First-principles data

crystal	symmetry	system	theory	remark	result
MnAs₂O₆	P3̄1m	-	r2SCAN	-	density 5.32 g/cc; ΔE vs. competing phases -14 meV/atom; energy of cohesion 4.42 eV atom⁻¹
lithium fluoroborate	Cmcm	-	r²SCAN+rVV10	-	bulk elastic modulus 37 GPa
K₂AgMnBr₆	P2₁/c	-	r²SCAN+U	-	magnetic moment 0.40 μB per atom
EuSiF₆	R3̄m	-	r2SCAN	the magnetic order is undecided	maximum local magnetic moment 6.86 μ_B; magnetisation μ0M 0.87 T; E(lowest non-FM order) − E(FM) 0.0 meV per magnetic atom
defect chalcopyrite cadmium gallium sulfide	-	-	DD-RSH-CAM with spin-orbit coupling	-	calculated lowest direct band-to-band transition energy minus band gap in DD-RSH-CAM 0.00 eV
Y₂Ti₂O₅Se₂	I4/mmm	-	HSE06	-	enthalpy of formation -3.01 eV atom⁻¹
TlPdCl₃	Cmcm	transition: Néel	r²SCAN linear response	-	paramagnetic Curie temperature θp from linear-response theory -256 K; magnon bandwidth from linear-response theory 187 meV; spin-wave velocity (linear response) 94.1 km/s
Cu₃In₃SiSe₈	P4̄	-	r²SCAN+rVV10	-	density 5.44 g/cc; ΔE vs. competing phases 6 meV/atom; energy of cohesion 3.64 eV atom⁻¹
NaAsTe2	Cc	-	an optimally tuned hybrid (PBE-based)	-	tuned short-range Fock exchange fraction α 35.7 %; spread of the WF selected for tuning 3.05 Å²
LaMg3Sb3	R-3	-	HSE06	-	calculated bandgap 1.13 eV
BaZn₅	Cmcm	-	r2SCAN	-	bulk elastic modulus 57 GPa
RaZn2Si2	I4/mmm	-	r2SCAN	-	elastic bulk modulus 64 GPa; G-modulus 45 GPa; Young modulus 109 GPa